Computed values

At the PET-MAD-S 1.6 (machine-learned potential) level, Cs2AsCl5 (space group I4mm) shows a shear modulus (VRH average) of 6.16 GPa, a VRH Young's modulus of 15.57 GPa, an elastic stiffness coefficient c11 of 17.66 GPa, an elastic stiffness coefficient c12 of 6.06 GPa, an elastic stiffness coefficient c13 of 8.61 GPa and an elastic stiffness coefficient c33 of 17.52 GPa.
At the SevenNet-l3i5 (machine-learned potential) level, CuGaAl2 (space group Cmcm) shows a shear modulus (VRH average) of 8.60 GPa, a VRH Young's modulus of 24.86 GPa, a VRH Poisson's ratio of 0.446, an isotropic aggregate VP of 4.257 km/s, a transverse sound velocity vt of the polycrystalline aggregate of 1.334 km/s and a Debye temperature (elastic) of 179.2 K.
According to PET-MAD-S 1.6 (machine-learned potential), LiScSeTe (space group P3m1) has a shear modulus (VRH average) of 13.28 GPa, a VRH Young's modulus of 35.74 GPa, an elastic stiffness coefficient c11 of 79.64 GPa, an elastic stiffness coefficient c12 of 22.58 GPa, an elastic stiffness coefficient c13 of 21.42 GPa and an elastic stiffness coefficient c33 of 60.89 GPa.
According to SevenNet-l3i5 (machine-learned potential), Y6C3SeS2 (space group C2/m) has a shear modulus (VRH average) of 63.63 GPa, a VRH Young's modulus of 158.6 GPa, a largest normal-mode wavenumber at the simulation cell's Brillouin-zone center of 422.3 cm-1, a ΔH_mix relative to Y2CS (R-3m) and Y2CSe (R-3m) of 6.759 meV per atom, a VRH Poisson's ratio of 0.246 and an isotropic aggregate VP of 6.098 km/s.
According to MACE-MPA-0 (machine-learned potential), Ti4CN2O (space group P2/m) has a shear modulus (VRH average) of 150.0 GPa, a VRH Young's modulus of 372.7 GPa, a VRH Poisson's ratio of 0.242, an isotropic aggregate VP of 9.146 km/s, a transverse sound velocity vt of the polycrystalline aggregate of 5.335 km/s and a Debye temperature (elastic) of 824.8 K.
According to rVV10, ScBiSe2Cl2 (space group Cm) has a shear modulus (VRH average) of 13.57 GPa, a VRH Young's modulus of 34.54 GPa, a largest normal-mode wavenumber at the simulation cell's Brillouin-zone center of 284.5 cm-1, a ΔH_mix relative to BiSeCl (P63mc) and ScSeCl (P63mc) of -15.37 meV per atom, a VRH Poisson's ratio of 0.273 and a mh* (harmonic average over directions) of 2.215 m₀.
According to PET-OMat-S (machine-learned potential), ZnPbAs2 (space group I-42d) has a shear modulus (VRH average) of 23.11 GPa, a VRH Young's modulus of 59.41 GPa, an elastic stiffness coefficient c11 of 63.97 GPa, an elastic stiffness coefficient c12 of 36.26 GPa, an elastic stiffness coefficient c13 of 36.58 GPa and an elastic stiffness coefficient c33 of 68.39 GPa.
According to DFT (PBEsol), Fr2AsOF5 (space group I4mm) has a shear modulus (VRH average) of 5.68 GPa, a VRH Young's modulus of 15.29 GPa, an elastic stiffness coefficient c11 of 24.08 GPa, an elastic stiffness coefficient c12 of 12.82 GPa, an elastic stiffness coefficient c13 of 13.01 GPa and an elastic stiffness coefficient c33 of 24.18 GPa.
At the MACE-MPA-0 (machine-learned potential) level, TaPd6Sn (space group P4/mmm) shows a shear modulus (VRH average) of 69.22 GPa, a VRH Young's modulus of 182.5 GPa, an elastic stiffness coefficient c11 of 253.7 GPa, an elastic stiffness coefficient c12 of 126.7 GPa, an elastic stiffness coefficient c13 of 127.2 GPa and an elastic stiffness coefficient c33 of 235.7 GPa.
At the SevenNet-l3i5 (machine-learned potential) level, Pb3CdSn2S6 (space group C2/m) shows a shear modulus (VRH average) of 15.84 GPa, a VRH Young's modulus of 39.53 GPa, a VRH Poisson's ratio of 0.248, an isotropic aggregate VP of 2.756 km/s, a transverse sound velocity vt of the polycrystalline aggregate of 1.596 km/s and a Debye temperature (elastic) of 178.2 K.
At the PET-OMat-S (machine-learned potential) level, Cd4HgSSe4 (space group R3m) shows a shear modulus (VRH average) of 15.28 GPa, a VRH Young's modulus of 41.20 GPa, an elastic stiffness coefficient c11 of 70.33 GPa, an elastic stiffness coefficient c12 of 34.65 GPa, an elastic stiffness coefficient c13 of 30.30 GPa and an elastic stiffness coefficient c33 of 75.14 GPa.
According to PET-OMat-S (machine-learned potential), Nb3WB4 (space group Cm) has a shear modulus (VRH average) of 189.7 GPa, a VRH Young's modulus of 462.4 GPa, a VRH Poisson's ratio of 0.219, an isotropic aggregate VP of 7.518 km/s, a transverse sound velocity vt of the polycrystalline aggregate of 4.510 km/s and a Debye temperature (elastic) of 662.8 K.